{"formula": "ZnO", "case": "zinc-site chromium (Cr_Zn), q = +2, 2 unpaired spins", "xc": "DFT-r2SCAN", "distance from Cr to O (the 4 nearest O) [Å]": 1.80, "stretching force constant between Cr and O (the 4 nearest O) [eV/Å²]": 15.0}